[MACE-MPA-0 (machine-learned potential)] rhombohedral InGaP2 (R3m, #160), substitutional Zn on the In site (site 1 of 2), 1 in 8: substitution energy = -0.32 eV
[PBE+D3(BJ)] trigonal HfSSe (P3m1, #156), substitutional P on the S site, under +1.5% of biaxial strain in the (0001) plane, 1 in 9: substitution energy = 2.47 eV
[PET-OMat-S (machine-learned potential)] orthorhombic LiC (Immm, #71), substitutional B on the C site, under -1.5% of biaxial strain in the (100) plane, 1 in 16: substitution energy = 2.31 eV
[MACE-MPA-0 (machine-learned potential)] rhombohedral Ba2MgB6O12 (R-3, #148), substitutional K on the Ba site, 1 in 4: substitution energy = 3.65 eV
[DFT (PBE)] tetragonal Li4RhH4 (I4/m, #87), substitutional Ni on the Rh site, 1 in 4 (remark: doubtful: it includes the strain energy of another functional's geometry): substitution energy = 1.11 eV
[SevenNet-0 (machine-learned potential)] Sn5Ge4Si (Cm), Sb substituting for Sn (site 3 of 5), 1 in 15: substitution energy = 0.04 eV
[MACE-MPA-0 (machine-learned potential)] cubic PdSe2, substitutional Cu on the Pd site, 1 in 8: substitution energy = 0.47 eV
[rVV10] rhombohedral ScGeSbTe4 (R3m, #160), substitutional Mg on the Sb site, 1 in 4: substitution energy = -1.56 eV